SH⁻ + Hf DEA channel of gaseous Hf(SH) / PBE0-D3(BJ)//ωB97X-D3(BJ) (remark: not checked against measurements; an atom's spin-orbit lowering may be too small; the neutral has a lower form) / thermochemical reaction threshold ΔE(0 K): 1.60 eV
Mo(110) with half a monolayer of O adsorbed at three-fold hollows in a (2×1) pattern, Cl atom (in Cl3Ti; bonded to Ti) of the adsorbed product of the step TiCl4 → TiCl3* + Cl*, surface concentration Γ = 0.89 nm⁻² / r²SCAN+rVV10 (remark: the product may have lower forms) / Cl-Ti bond distance: 2.21 Å / z − z(top heavy atom of the adsorbate-free surface): 3.3 Å
gas-phase reaction SnCl3(SMe) → SnCl3 + SMe / PBE0-D3(BJ) (remark: not checked against measurements) / bond dissociation enthalpy, ΔH_298: 259.1 kJ mol⁻¹ / entropy of reaction at 298 K and 1 bar: 163 J/(mol K)
H<sub>3</sub>O⁺-mediated Si–N hydrolysis in the SiN_x cluster model Si(NHSiH<sub>3</sub>)<sub>2</sub>(OH)-NHSiH<sub>3</sub> in aqueous acid, associative pathway, 3 additional explicit waters, etchant concentration 1 mol/L / ωB97M-V/C-PCM//B3LYP-D4 (remark: this method missed its lab check; the change with temperature is unreliable; ωB97M-V's Si-N barriers are far below those from measured etch rates) / lg(k/s⁻¹) per bond from Eyring theory at 80 °C and c(etchant) = 1 mol/L: 4.9 / lg(k/s⁻¹) per bond from Eyring theory at 160 °C and c(etchant) = 1 mol/L: 4.6
4H-silicon carbide, P–O complex (P<sub>Si</sub>–O<sub>i</sub>), 4H polytype, charge 0, spin 1/2, on the hexagonal site of Si, about Cs symmetry, nucleus: P with 1 O at 1.59 Å and 3 C at 1.81 to 1.83 Å, part of the defect and with the most spin / PBEsol on HSE06 geometries (remark: this charge is never the stable one; the isotropic part lacks core polarization; in a test radical the isotropic part was over 25% off the all-electron value) / isotropic hfcc a(³¹P): 449 MHz / dipolar ³¹P hyperfine coupling T (A∥ = A<sub>iso</sub> + 2T): 74.4 MHz
hafnium diphosphide in Pnma, geometry optimized at the r²SCAN level, axis convention b < a < c / HSE / average Fermi velocity: 5.56 ×10⁵ m/s
ordered Hf<sub>0.5</sub>Zr<sub>0.5</sub>O<sub>2</sub> in Pc, vacancy–vacancy complex (V<sub>O</sub>–V<sub>Zr</sub>), ferroelectric orthorhombic phase with alternating (001) planes of Hf and Zr, q = -1, S = 1/2, at the O site neighboring 1 Hf and 2 Zr at 2.11 Å on average, near-C1 symmetry / HSE (remark: this charge is never the stable one) / sum of Hf atomic spin populations: -0.02 electrons / sum of O atomic spin populations: 1.03 electrons / sum of Zr atomic spin populations: -0.01 electrons
the gas-phase dissociative electron attachment e⁻ + CoCl2(OMe2) → CoCl(OMe2)⁻ (as loosely held pieces) + Cl / B2GP-PLYP-D3(BJ)//ωB97X-D3(BJ) (remark: not checked against measurements) / thermochemical reaction threshold ΔE(0 K): 3.61 eV
Hf<sub>0.5</sub>Zr<sub>0.5</sub>O<sub>2</sub>/SiO<sub>2</sub> bilayer on (001) silicon, model's 17 O atoms bonded to two Zr and one Hf in the amorphous Hf0.5Zr0.5O2 in a stack / PBEsol on HSE06 geometries (remark: atoms' shifts narrowly missed their lab check; one small model of the interface; includes this model's interface dipole) / mean O 1s binding energy shift in the initial-state approximation with respect to the average line position within the amorphous SiO<sub>2</sub> on top of the channel: -0.09 eV / minimum O 1s core-level binding-energy shift (initial-state approximation, referenced to the mean inside the amorphous SiO<sub>2</sub> layer on the upper face of the channel): -0.48 eV / maximum O 1s BE shift without core-hole relaxation, w.r.t. the mean inside the a-SiO<sub>2</sub> on the channel's top side: 0.30 eV
gas-phase reaction SnH3(NEtMe) → SnH4 + MeN=CHMe / PBE0-D3(BJ) (remark: not checked against measurements) / ΔrH(298 K): 64.2 kJ mol⁻¹ / entropy of reaction at 298 K and 1 bar: 141 J/(mol K)
atomic F on Rh(211) / detailed balance with unit sticking on RPBE//rev-vdW-DF2 (remark: the same calculation in rev-vdW-DF2 missed its lab check on binding energies) / log₁₀ of the desorption rate coefficient in s⁻¹ at 200 °C: -26.1 / log₁₀ of the desorption rate coefficient in s⁻¹ at 300 °C: -19.1 / log₁₀ of the desorption rate coefficient in s⁻¹ at 400 °C: -14.1
copper in Fm-3m, under [100] uniaxial tensile stress / r²SCAN (remark: past the first instability in r2SCAN) / strain perpendicular to both the pulling direction and [010] at 35% axial extension: -6.2 % / strain perpendicular to both the pulling direction and [010] at 37.5% axial extension: -6.4 % / strain perpendicular to both the pulling direction and [010] at 40% axial extension: -6.5 % / strain perpendicular to both the pulling direction and [010] at 42.5% axial extension: -6.6 % / strain perpendicular to both the pulling direction and [010] at 45% axial extension: -6.7 %